Crystal, Symmetry, Case, Method, Remark, Result
Pd dopant at the fcc-Cu Σ17[001](410) STGB, -, "substituting for Cu 2.7 Å from the boundary plane, one solute atom per 0.79 nm²", DFT (r2SCAN), this method missed its lab check, "solute segregation energy, referenced to a substitutional site in bulk Cu (negative values favour segregation) 0.02 eV"
Mo, Im3̄m, "cleavage fracture on a (100) plane decorated with Ag_Mo substitutional defects, 2.52 Ag per nm² or 1 per 4 primitive cells of the plane, neutral cell, cut between atomic planes 1.58 Å apart", DFT (r2SCAN), not checked against measurements; r2SCAN probably overstates the clean faces' magnetism, energy per unit cross-sectional area to cleave into two relaxed surfaces 5.67 J m-2